First-principles data

Task: estimate the PET-MAD-S 1.6+D3(BJ) (machine-learned potential) result for monoclinic ordered InSbSe0.5S0.5Te2 (Cm, no. 8).
Answer: ΔH_f -0.39 eV atom⁻¹

Q: What does r²SCAN give for trigonal MoV5 (P-3m1, no. 164)?
A: The lattice parameter a is 4.253 Å, the lattice parameter c is 5.214 Å, the ρ_calc is 7.131 g/cm3, the nearest-neighbor distance averaged over all atoms is 2.561 Å, the d_min(V–first shell) is 2.546 Å and the longest V bond length in the first coordination shell is 3.051 Å.

Q: What does r2SCAN0 give for tetragonal Li2CsTeBr (I4mm, no. 107) (at the lattice parameters of CsLi2TeCl)?
A: The calculated minimum direct band gap is 4.544 eV.

Task: estimate the r²SCAN result for tetragonal WNb4 (I4/m, no. 87) ((001)-plane biaxial strain: +0.75%).
Answer: calculated band gap 0.00 eV

Q: What does HSE give for tetragonal ordered PdNiGe0.5Si0.5 (P4mm, no. 99) (remark: without LO-TO splitting)?
A: The highest phonon wavenumber at q = 0 (without LO–TO splitting) is 408 cm⁻¹.

Task: estimate the HSE result for orthorhombic PtNb (Amm2, no. 38).
Answer: density of electronic states g(E) within roughly 0.2 eV on either side of the Fermi level 0.572 states/eV per atom

Q: What does HSE give for tetragonal Cu3P2 (P-4m2, no. 115)?
A: The density of electronic states g(E) within roughly 0.2 eV on either side of the Fermi level is 0.307 states/eV per atom.

Q: What does GGA-PBEsol give for monoclinic NiCuO2 (C2/m, no. 12) ((001)-plane biaxial strain: -0.5%)?
A: The net spin moment is 0.25 μ_B/atom.

Task: estimate the GGA-PBEsol result for hexagonal ZnLiHf (P-6m2, no. 187).
Answer: Debye temperature from elastic constants 290.5 K

Task: estimate the SG4 result for hexagonal BaAs (P-6m2, no. 187).
Answer: C44 17.18 GPa, ν (Hill average) 0.298, polycrystalline longitudinal sound velocity 3.360 km/s, shear sound speed (polycrystalline) 1.803 km/s and Debye temperature from elastic constants 183.9 K

Q: What does SOGGA give for cubic ordered Rb0.5K0.5Cl (Fm-3m, no. 225)?
A: The atomic volume is 27.7 Å³ per atom.

Q: What does PET-OMat-S (machine-learned potential) give for rhombohedral InNaSeTe (R3m, no. 160)?
A: The compression modulus is 20 GPa.

Q: What does r²SCAN give for monoclinic AuNaC2 (C2/m, no. 12)?
A: The ρ_calc is 5.607 g/cm3, the nearest-neighbor distance averaged over all atoms is 1.791 Å and the average bond length from Au to its 2 closest atoms is 1.981 Å.

Q: What does vdW-DF-cx give for rhombohedral SnCdPb2Se4 (R3m, no. 160) (remark: doubtful: it includes the strain energy of another functional's geometry)?
A: The ΔH_f is -0.51 eV atom⁻¹.

Q: What does PET-MAD-S 1.6 (machine-learned potential) give for hexagonal AuNb4SiC2 (P-6m2, no. 187)?
A: The atomic volume is 14.4 Å³ per atom.

Q: What does rSCAN give for PtAu4 (I4/m) (remark: doubtful)?
A: The density of electronic states g(E) within roughly 0.4 eV on either side of the Fermi level is 0.350 states/eV per atom.

Q: What does SCAN+rVV10 give for rhombohedral BiLiS2 (R-3m, no. 166)?
A: The atomic volume is 27.6 Å³ per atom.

Q: What does HSE give for rhombohedral NiIr4 (R-3m, no. 166)?
A: The atomic volume is 13.4 Å³ per atom.

Task: estimate the GGA-PBEsol result for monoclinic Ga4N3P (Cm, no. 8).
Answer: calculated band gap 0.00 eV

Task: estimate the r²SCAN result for trigonal ThNa2Sb2 (P-3m1, no. 164).
Answer: electron effective mass m* 0.64 mₑ

Task: estimate the HSE result for tetragonal HgCs2SiSe4 (I-4, no. 82) (at the lattice parameters of Cs2HgGeSe4) (remark: without LO-TO splitting).
Answer: highest phonon wavenumber at q = 0 (without LO–TO splitting) 397 cm⁻¹

Q: What does r2SCAN+SOC give for YCu2Al3 (P6/mmm)?
A: The density of electronic states g(E) within roughly 0.2 eV on either side of the Fermi level is 0.233 states/eV per atom.

Task: estimate the HSE result for orthorhombic PdBaSb2 (Cmcm, no. 63).
Answer: atomic volume 28.1 Å³ per atom

Task: estimate the PET-OMAD-S (machine-learned potential) result for orthorhombic ordered Sn0.25Ge0.25Si0.5O2 (Cmmm, no. 65) (remark: without LO-TO splitting).
Answer: highest phonon wavenumber at q = 0 (without LO–TO splitting) 856 cm⁻¹

Task: estimate the HSE result for L21 SnCuRh2.
Answer: density of electronic states g(E) within roughly 0.2 eV on either side of the Fermi level 0.261 states/eV per atom

Task: estimate the optB88-vdW result for tetragonal CdSiN2 (I-42d, no. 122) ((001)-plane biaxial strain: -1.2%).
Answer: elastic strain energy 2.342 meV/atom and mean in-plane stress σ_∥ (positive = tensile) -2.607 GPa

Q: What does r²SCAN give for Sn3SiGe4 (Cm)?
A: The d_min(Ge–first shell) is 2.472 Å and the longest Ge bond length in the first coordination shell is 2.658 Å.

Q: What does SCAN+rVV10 give for tetragonal AlHfSc2C (P4/mmm, no. 123)?
A: The density of electronic states g(E) within roughly 0.4 eV on either side of the Fermi level is 0.375 states/eV per atom.

Task: estimate the MACE-MPA-0 (machine-learned potential) result for rhombohedral ordered ZnS0.25Se0.25Te0.5 (R3m, no. 160).
Answer: C44 17.97 GPa, ν (Hill average) 0.308, polycrystalline longitudinal sound velocity 3.853 km/s, shear sound speed (polycrystalline) 2.030 km/s and Debye temperature from elastic constants 228.3 K

Q: What does MACE-MPA-0 (machine-learned potential) give for orthorhombic Ru3Zr2GeSi3 (Amm2, no. 38) (remark: without LO-TO splitting)?
A: The highest phonon wavenumber at q = 0 (without LO–TO splitting) is 378 cm⁻¹.

Task: estimate the r²SCAN result for tetragonal YbTl2Cl4 (I4/mmm, no. 139).
Answer: ΔH_f -1.78 eV atom⁻¹

Q: What does PET-OMAD-S (machine-learned potential) give for tetragonal GaHg2AgSe4 (I-42m, no. 121)?
A: The atomic volume is 26.5 Å³ per atom.